DFT results

LiCaBi [Pnma], (100) surface, 15.4 Å film
functional: HSE
ionization potential (IP): 3.67 eV

ordered Ga₀.₂Al₀.₈As₀.₂Sb₀.₈(112̄0) surface [#160], 4.3 Å thick
functional: vdW-DF-cx
ionization potential (IP): 5.29 eV

avogadrite (potassium borofluoride), (010) surface, 8.2 Å thick
functional: r²SCAN
ionization potential (IP): 9.22 eV

Pb2CdTe3 [Immm], (001) surface, 13.2 Å film
functional: GGA-PBEsol
ionization potential (IP): 4.43 eV

CdHgZnSe₃(010) surface [#8], 6.3 Å thick
functional: HSE
ionization potential (IP): 6.06 eV

ordered In₀.₅Al₀.₅Cl₃, ultrathin sheet
functional: BLYP
ionization potential (IP): 7.63 eV

SrGeF₆ (strontium hexafluorogermanate) [#225], (110) surface, 5.9 Å thick
functional: GGA-PBEsol
ionization potential (IP): 8.54 eV

CsRb₂LaF₆(010) surface [#12], 7.0 Å thick
functional: r²SCAN
ionization potential (IP): 6.84 eV

In₃Al₂N₄As(112̄0) surface [#160], 3.5 Å thick
functional: GGA-PBEsol
ionization potential (IP): 5.58 eV

IrSbS(100) surface [#29], 12.1 Å thick
functional: GGA-PBEsol
ionization potential (IP): 4.93 eV

ordered In₀.₆Ga₀.₄P(100) surface [#119], 8.0 Å thick
functional: LAK
ionization potential (IP): 5.56 eV

Sr₄PbS₅(100) surface [#139], 8.4 Å thick
functional: GGA-PBEsol
ionization potential (IP): 4.35 eV

ordered HfPtS₁.₅Se₂.₅ [#8], ultrathin sheet, 2 ML
functional: LDA
remark: doubtful
ionization potential (IP): 5.53 eV

KLiZnTe2 [I-4m2], (100) surface, 13.0 Å film
functional: GGA-PBEsol
ionization potential (IP): 4.29 eV

Cs₅F₄Cl(110) surface [#12], 8.1 Å thick
functional: HISS
ionization potential (IP): 6.75 eV

HgBr₂ (mercury dibromide) [#164], ultrathin sheet, 4 ML
functional: r²SCAN+rVV10
ionization potential (IP): 7.28 eV